Simulation summary

tetragonal O3Sr in P-421m, no. 113 by HSE06 -> energy of formation -1.34 eV/atom
SrMoFeP2 in I-4m2 by MS-PBEl -> energy of formation -0.66 eV/atom
tetragonal Ir4Pd3V in I4/mmm, no. 139 by LDA (remark: doubtful: it includes the strain energy of another functional's geometry) -> energy of formation -0.09 eV/atom
orthorhombic Se4SnTe2Zn5 in Pmm2, no. 25 by PBEsol -> energy of formation -0.13 eV/atom
trigonal Cl6KMnNa in P312, no. 149 by r2SCAN+rVV10 -> energy of formation -1.66 eV/atom
monoclinic CdLi2Se3SiTe in Cm, no. 8 by PBEsol -> energy of formation -0.71 eV/atom
orthorhombic CN4Si2 in Aea2, no. 41 by LDA (remark: doubtful: it includes the strain energy of another functional's geometry) -> energy of formation -1.02 eV/atom
tetragonal Au3PbSr in P4/nmm, no. 129 by PBEsol+D3(BJ) (remark: doubtful: it includes the strain energy of another functional's geometry) -> energy of formation -0.25 eV/atom
hexagonal In3Pd2PtZr3 in P-62m, no. 189 by HSE06 -> energy of formation -0.80 eV/atom
cubic NiTa7 in Pm-3, no. 200 by HSE06 -> energy of formation 0.01 eV/atom
trigonal Mo2S5Ta2Te3 in P3m1, no. 156 by r2SCAN+rVV10 -> energy of formation -0.83 eV/atom
Hf4CrC2N3 in I4mm by PBEsol (remark: not the ground state) -> energy of formation -1.25 eV/atom
orthorhombic C7H9N in Fdd2, no. 43 by r2SCAN+D3(BJ) -> energy of formation -0.12 eV/atom
NiCu4Ag2In2 in C2/m by r2SCAN -> energy of formation 0.04 eV/atom
cubic CGa2Ti6 in Fm-3m, no. 225 by RPA@PBEsol (remark: doubtful: it includes the strain energy of another functional's geometry) -> energy of formation -0.48 eV/atom
tetragonal FO3ScSr2 in P4/nmm, no. 129 by SevenNet-l3i5 (machine-learned potential) -> energy of formation -3.29 eV/atom
trigonal Pt4Si5V in P3m1, no. 156 by WC (remark: doubtful: it includes the strain energy of another functional's geometry) -> energy of formation -0.49 eV/atom
SrSnS2 in Amm2 by PET-OMAD-S (machine-learned potential) -> energy of formation -1.33 eV/atom
monoclinic Al7Ir4NiRh2 in C2/m, no. 12 by PBEsol -> energy of formation -0.92 eV/atom
orthorhombic Al3Mo4 in Fmmm, no. 69 by PBEsol -> energy of formation -0.10 eV/atom
cubic Fe4SiTi3 in Im-3m, no. 229 by PBEsol -> energy of formation -0.61 eV/atom
tetragonal Ge4MnNi in P4/mmm, no. 123 by LDA (remark: doubtful: it includes the strain energy of another functional's geometry) -> energy of formation 0.02 eV/atom
tetragonal Ba2FePbS6 in P4/mmm, no. 123 by r2SCAN -> energy of formation -1.00 eV/atom
double perovskite Ba2CoO6W by TPSS (remark: doubtful: it includes the strain energy of another functional's geometry) -> energy of formation -2.35 eV/atom